First-principles data

Compound; Space group; Case; Method; Theoretical smallest direct gap [eV]
calcium metavanadate; C2/m; under 6 GPa pressure; PBEsol; 2.531
Al2AsSb; P-4m2; same cell size and shape as Al2PSb; PBEsol; 0.630